First-principles data

compound & case & method & remark & Bader charge on Ru in the ground state [e] & q$_{Bader}$(Ru) with the core hole (hole charge included) [e] \\
\hline
O-precovered Ru(0001) (0.25 ML, hcp sites, 2×2) & surface Ru atom (bonded to 9 Ru, and to S of the adsorbate; 1.2 Å below the adsorbate-free surface's top heavy atom) beside intact adsorbed PhSH, adsorbate coverage of 0.99 per nm² & r2SCAN on r2SCAN+rVV10 geometries & at best metastable, as a reacted form is lower & 0.04 & -0.26 \\